Simulation summary

| Compound | Space group | System | Theory | Ionisation energy [eV] |
|---|---|---|---|---|
| In₄PAs₃ | #31 | (100) facet, 10.7 Å film | HSE06 | 5.33 |
| Ca₂AlBiO₆ | #14 | (010) facet, 5.6 Å film | TM | 5.10 |
| FrCdP | #129 | (100) facet, 20.2 Å film | r2SCAN | 2.94 |
| Ti₂O₃ | - | (112̄0)-oriented film, about 8 Å thick | HSEsol | 3.97 |
| Y2Sc3GaN6 | C2/m | (100) surface, 13.7 Å film | r2SCAN | 3.07 |
| UBi₂O₆ | #164 | (112̄0) facet, 7.8 Å film | HISS | 6.34 |
| BeZnTe2 | - | (010) film, about 8 Å thick ({11-20} on the underlying hexagonal axes) | HISS | 6.20 |
| vacancy-ordered double perovskite Cs₂ZrCl₆ | - | (111) facet, 12.0 Å film | TPSS | 6.93 |
| RbScTe2 | R-3m | (11-20) surface, 10.6 Å film | LDA | 4.27 |
| CsAgSe₄ | #19 | (100) facet, 8.6 Å film | MVS | 4.57 |
| LaCO | C2/m | (010) surface, 5.9 Å film | HSE06@PBE | 5.14 |
| SnGeO4 | Pmmm | (001) surface, 9.8 Å film | optB86b-vdW | 6.86 |
| La₂WN₄ | #70 | (010) facet, 13.3 Å film | rev-vdW-DF2 | 4.38 |
| K₂NaIrH₆ | #225 | (110) facet, 8.5 Å film | LDA | 4.44 |
| SrNi₂ZnF₈ | #65 | (010) facet, 10.5 Å film | r2SCAN | 6.31 |
| Na₅H₄F | #12 | (100) facet, 9.7 Å film | r2SCAN | 4.12 |